Calculated properties

CaTcO3 in Pnma was studied in DFT-r2SCAN (remark: without LO-TO splitting), where its ω_max(Γ) equals 749 cm^-1.